DFT results

Formula, Symmetry, Case, Functional, Remark, Result
RuAl8 (101), "I4/mmm, No. 139", 14.2 Å slab, DFT (r2SCAN), -, density of states within about 0.2 eV of the Fermi energy 0.406 states/eV per atom
PoSe3 (001), "Im-3m, No. 229", 14.7 Å slab, SCAN+rVV10, -, density of states within about 0.2 eV of the Fermi energy 0.581 states/eV per atom
HfCuZn, "P-6m2, No. 187", -, DFT (LDA), -, density of states within about 0.2 eV of the Fermi energy 0.798 states/eV per atom; ⟨v_F⟩ 4.274 10⁵ m/s
Nb5In2 (100), "C2/m, No. 12", 14.9 Å slab, DFT (LDA), -, density of states within about 0.2 eV of the Fermi energy 0.836 states/eV per atom
Fe8Si (101), "I4/mmm, No. 139", 6.2 Å slab, DFT-PBEsol, -, density of states within about 0.2 eV of the Fermi energy 1.012 states/eV per atom; spin polarization ratio near the Fermi energy -36.69 %; maximum spin magnetic moment on a single atom 2.687 μB
Pd2AgZn6 (10-10), "P-62m, No. 189", 19.2 Å slab, DFT-PBEsol, -, density of states within about 0.2 eV of the Fermi energy 0.316 states/eV per atom
YScAgCu, "F-43m, No. 216", -, DFT (r2SCAN), -, density of states within about 0.2 eV of the Fermi energy 0.645 states/eV per atom
Y3PdAl3Si2, -, "slab model of the (10-10) surface, ~12 Å thick, indexed on the ordered crystal's axes, outermost Y replaced by La", HISS, -, density of states within about 0.2 eV of the Fermi energy 0.176 states/eV per atom
Ba2ScO4 (100), "I4/mmm, No. 139", 4.1 Å slab, hybrid DFT (HSE06), -, density of states within about 0.2 eV of the Fermi energy 0.585 states/eV per atom
Ti3Ni2Si4, "C2/m, No. 12", -, DFT (r2SCAN), -, density of states within about 0.2 eV of the Fermi energy 0.466 states/eV per atom
BaZn2Bi2, "P-3m1, No. 164", -, hybrid DFT (HSE06), -, density of states within about 0.2 eV of the Fermi energy 0.047 states/eV per atom
HfSTe, "P3m1, No. 156", "2D sheet, 3L", rVV10, -, density of states within about 0.2 eV of the Fermi energy 0.235 states/eV per atom
Cu5Ge, Cmmm, "(100) surface, 7.3 Å film", HISS, -, density of states within about 0.2 eV of the Fermi energy 0.240 states/eV per atom
Ti3Nb2Ru5, P4/mmm, -, vdW-DF3-opt2, -, density of states within about 0.2 eV of the Fermi energy 0.711 states/eV per atom
Y4InSnC2 (11-20), "P-6m2, No. 187", 7.1 Å slab, DFT (r2SCAN), doubtful, density of states within about 0.2 eV of the Fermi energy 0.583 states/eV per atom
Ir5Co4, "I4/mmm, No. 139", -, optB88-vdW, not the ground state, density of states within about 0.2 eV of the Fermi energy 1.466 states/eV per atom; spin polarization ratio near the Fermi energy 0.41 %; maximum spin magnetic moment on a single atom 1.334 μB
SrGa5 (11-20), "P6/mmm, No. 191", 4.6 Å slab, HSEsol, doubtful, density of states within about 0.2 eV of the Fermi energy 0.331 states/eV per atom
ZrTi5, P-62m, "(10-10) surface, 13.3 Å film", DFT (LDA), -, density of states within about 0.2 eV of the Fermi energy 1.544 states/eV per atom
Y2ZrP3, I4/mmm, -, DFT-PBEsol, -, density of states within about 0.2 eV of the Fermi energy 0.260 states/eV per atom; Hill-averaged shear modulus G_H 71.86 GPa; Young's modulus (Voigt–Reuss–Hill average) 176.6 GPa; single-crystal elastic constant C11 197.1 GPa; single-crystal elastic constant C12 97.76 GPa; single-crystal elastic constant C13 28.54 GPa
Sr2Ca2Zn3 (10-11), "R-3m, No. 166", 8.9 Å slab, optPBE-vdW, -, density of states within about 0.2 eV of the Fermi energy 0.805 states/eV per atom
Sc2ZrCo3 (101), "P4/mmm, No. 123", 11.8 Å slab, HSEsol, -, density of states within about 0.2 eV of the Fermi energy 0.350 states/eV per atom; spin polarization ratio near the Fermi energy 30.21 %; maximum spin magnetic moment on a single atom 1.601 μB
CaY8 (110), "I4/mmm, No. 139", 15.0 Å slab, DFT (LDA), -, density of states within about 0.2 eV of the Fermi energy 1.978 states/eV per atom
U2RhC2, "I4/mmm, No. 139", -, optB86b-vdW, -, density of states within about 0.2 eV of the Fermi energy 1.624 states/eV per atom; spin polarization ratio near the Fermi energy 54.68 %; maximum spin magnetic moment on a single atom 0.823 μB
Ca5Pb3 (10-11), "P63/mcm, No. 193", 5.2 Å slab, DFT-PBEsol, -, density of states within about 0.2 eV of the Fermi energy 0.411 states/eV per atom